Calculated properties

GdTaO4 in Cmc21 by DFT (r2SCAN) → electron mass (along a) 0.62 m_e, electron mass (along c) 5.8 m_e, electron mass (along b) 8.8 m_e